Task: estimate the DFT (PBEsol) result for B₂AsSb (P-4m2, no. 115) ((001)-plane biaxial strain: +2.4%).
Answer: relative change in the (001) interplanar spacing -1.394 %